- SrLaAlTiO6 (space group F-43m): DFT-r2SCAN crystal density 5.81 g/cm3, energy relative to the most stable decomposition products 12 meV atom⁻¹, atomization energy per atom 6.63 eV per atom
- YSc3 (space group Cmcm): DFT-r2SCAN crystal density 3.42 g/cm3, energy relative to the most stable decomposition products 29 meV atom⁻¹, atomization energy per atom 4.02 eV per atom, DOS at the Fermi level 0.61 per eV per atom
- ZnGeTeO6 (space group P312): DFT-r2SCAN crystal density 6.19 g/cm3, energy relative to the most stable decomposition products 9 meV atom⁻¹, atomization energy per atom 4.17 eV per atom
- Sc8O7N (space group Fm-3m): DFT-r2SCAN crystal density 4.57 g/cm3, energy relative to the most stable decomposition products 59 meV atom⁻¹, atomization energy per atom 6.60 eV per atom, DOS at the Fermi level 0.35 per eV per atom
- Pd2Be3B (space group P63/mmc): DFT-r2SCAN crystal density 7.26 g/cm3, energy relative to the most stable decomposition products 184 meV atom⁻¹, atomization energy per atom 4.54 eV per atom, DOS at the Fermi level 0.33 per eV per atom
- DyHg7 (space group I4/mmm): DFT-r2SCAN crystal density 13.66 g/cm3, energy relative to the most stable decomposition products 24 meV atom⁻¹, DOS at the Fermi level 0.44 per eV per atom
- GaSbS (space group Pnma): r2SCAN+rVV10 crystal density 5.02 g/cm3, energy relative to the most stable decomposition products 29 meV atom⁻¹, atomization energy per atom 3.46 eV per atom
- Ti3GeN2 (space group P63/mmc): DFT-r2SCAN crystal density 5.83 g/cm3, energy relative to the most stable decomposition products 22 meV atom⁻¹, atomization energy per atom 6.09 eV per atom, DOS at the Fermi level 0.42 per eV per atom
- KMn4O8 (space group Cm): DFT-r2SCAN crystal density 4.64 g/cm3, energy relative to the most stable decomposition products -5 meV atom⁻¹, atomization energy per atom 4.90 eV per atom
- BeIn2S4 (space group Fd-3m): r2SCAN+rVV10 crystal density 4.43 g/cm3, energy relative to the most stable decomposition products 76 meV atom⁻¹, atomization energy per atom 3.90 eV per atom
- ScSnSbO6 (space group Cmmm): DFT-r2SCAN crystal density 5.88 g/cm3, energy relative to the most stable decomposition products 19 meV atom⁻¹, atomization energy per atom 5.29 eV per atom
- NbS4 (space group Cccm), spin polarization neglected: r2SCAN+rVV10 crystal density 3.29 g/cm3, atomization energy per atom 4.54 eV per atom, DOS at the Fermi level 0.078 per eV per atom; vs observed: NbS4 (amorphous): density = 3.38 g/cm³ (mechanochemically prepared powder, gas pycnometry)
- Sr2PaP3 (space group C2/m), spin polarization neglected: r2SCAN+rVV10 crystal density 5.20 g/cm3, atomization energy per atom 4.99 eV per atom
- Pb2S3 (space group C2/m): optB86b-vdW crystal density 6.21 g/cm3, energy relative to the most stable decomposition products 115 meV atom⁻¹
- ZrTeSe (space group P3m1): r2SCAN+D4 crystal density 5.71 g/cm3, energy relative to the most stable decomposition products 2 meV atom⁻¹, DOS at the Fermi level 0.04 per eV per atom
- MgPb2 (space group P-3m1): DFT-r2SCAN crystal density 8.62 g/cm3, energy relative to the most stable decomposition products 83 meV atom⁻¹, atomization energy per atom 2.45 eV per atom, DOS at the Fermi level 0.50 per eV per atom
- CaBi2 (space group I41/amd): r2SCAN+rVV10 crystal density 8.28 g/cm3, energy relative to the most stable decomposition products 12 meV atom⁻¹, atomization energy per atom 3.05 eV per atom, DOS at the Fermi level 0.29 per eV per atom
- CdCr2Te3 (space group I-4m2): r2SCAN+rVV10 crystal density 5.28 g/cm3, energy relative to the most stable decomposition products 186 meV atom⁻¹, atomization energy per atom 2.98 eV per atom, DOS at the Fermi level 0.48 per eV per atom
- HgCd2BeTe4 (space group I-42m): r2SCAN+rVV10 crystal density 6.32 g/cm3, energy relative to the most stable decomposition products 16 meV atom⁻¹, atomization energy per atom 2.56 eV per atom
- Sc5GaS4 (space group I4/m): DFT-r2SCAN crystal density 3.82 g/cm3, energy relative to the most stable decomposition products 17 meV atom⁻¹, atomization energy per atom 5.29 eV per atom, DOS at the Fermi level 0.34 per eV per atom
- AlHf2TaO8 (space group I-42m): DFT-PBEsol crystal density 9.29 g/cm3, energy relative to the most stable decomposition products 70 meV atom⁻¹
- BiGeTe3 (space group P-31m): r2SCAN+rVV10 crystal density 6.48 g/cm3, energy relative to the most stable decomposition products -28 meV atom⁻¹, atomization energy per atom 3.01 eV per atom
- ScZr6N8 (space group Fm-3m): DFT-r2SCAN crystal density 6.25 g/cm3, energy relative to the most stable decomposition products 28 meV atom⁻¹, atomization energy per atom 7.00 eV per atom, DOS at the Fermi level 0.16 per eV per atom
- NaInSn3Ge2 (space group P21212): DFT-r2SCAN crystal density 5.12 g/cm3, energy relative to the most stable decomposition products 64 meV atom⁻¹, atomization energy per atom 3.06 eV per atom
- BiTeBr (bismuth tellurobromide) (space group P3m1): r2SCAN+rVV10 crystal density 6.57 g/cm3, energy relative to the most stable decomposition products -38 meV atom⁻¹, atomization energy per atom 2.73 eV per atom; vs observed: density = 6.65 g/cm³ (experimental density)
- Ba4As3 (space group I-43d): DFT (LDA) crystal density 5.65 g/cm3, energy relative to the most stable decomposition products 37 meV atom⁻¹, DOS at the Fermi level 1.20 per eV per atom
- Ra2SrMoO6 (space group C2/m): r2SCAN+U crystal density 7.44 g/cm3, energy relative to the most stable decomposition products -60 meV atom⁻¹
- La2(SeO3)3 (lanthanum selenite) (space group P-1): DFT-r2SCAN crystal density 5.06 g/cm3, energy relative to the most stable decomposition products 7 meV atom⁻¹, atomization energy per atom 4.97 eV per atom
- MgGeN2 (magnesium germanium nitride) (space group Pca21): r2SCAN+rVV10 crystal density 4.45 g/cm3, energy relative to the most stable decomposition products 15 meV atom⁻¹, atomization energy per atom 4.64 eV per atom; vs observed: MgGeN2 (Pna21): density = 4.41 g/cm³ (X-ray density, X-ray powder diffraction)
- Cu2ZnGeTe4 (space group I-42m): r2SCAN+rVV10 crystal density 6.01 g/cm3, energy relative to the most stable decomposition products 14 meV atom⁻¹, atomization energy per atom 3.21 eV per atom, DOS at the Fermi level 0.04 per eV per atom; vs observed: density = 6.067 g/cm³ (stannite, 300 K, X-ray)
- GeAs4 (space group R-3m): vdW-DF3-opt2 crystal density 6.20 g/cm3, energy relative to the most stable decomposition products 132 meV atom⁻¹, DOS at the Fermi level 0.47 per eV per atom
- Fe8Co7Ni (space group P4/mmm): DFT-r2SCAN crystal density 8.33 g/cm3, energy relative to the most stable decomposition products 21 meV atom⁻¹, atomization energy per atom 4.88 eV per atom, DOS at the Fermi level 0.53 per eV per atom